Calculated properties

r2SCAN, from the optical spectrum predicts that rock salt TiN [Fm-3m, no. 225] has a free-carrier plasma energy of 7.85 eV. As measured, it has a plasma energy of 7 eV.